We ran r2SCAN+rVV10 on In32BP31 (P-43m) and found that its formation enthalpy is -0.29 eV per atom. We ran r2SCAN+rVV10 on LiGeSbTe3 (P1) and found that its formation enthalpy is -0.35 eV per atom. When zinc nickel tungsten nitride (Zn18NiW17N36) (P3m1, no. 156) is calculated with r²SCAN, the formation enthalpy is -0.35 eV per atom. When AgRh2S4 (Fd-3m) is calculated with r²SCAN, the formation enthalpy is -0.49 eV per atom. When manganese tin oxide (MnSn2O6) (P4_2/mnm, no. 136) is calculated with r²SCAN, the formation enthalpy is -1.87 eV per atom. When β-tellurium trioxide (spin-unpolarized) is calculated with r2SCAN+U, the formation enthalpy is -1.04 eV per atom. As measured, TeO3 (R-3c) has a formation enthalpy of -348 kJ/mol (298 K). When Sc2Ir5GaB2 (P4/mbm) is calculated with r²SCAN, the formation enthalpy is -0.91 eV per atom. When lead zirconium sulfide (Pb2Zr3S8) (C2/m, no. 12) is calculated with r²SCAN, the formation enthalpy is -1.44 eV per atom. When CaMnB2O5 (P21/c) is calculated with r2SCAN+U, the formation enthalpy is -2.79 eV per atom. We ran r2SCAN+rVV10 on Sn4TeSe3 (Pm) and found that its formation enthalpy is -0.41 eV per atom. We ran r²SCAN on the Sc-Os-Ga compound Sc2OsGa (P4/mmm, no. 123) and found that its formation enthalpy is -0.64 eV per atom. When barium mercury selenide (BaHgSe2) (Pmc2_1, no. 26) is calculated with r²SCAN, the formation enthalpy is -1.36 eV per atom.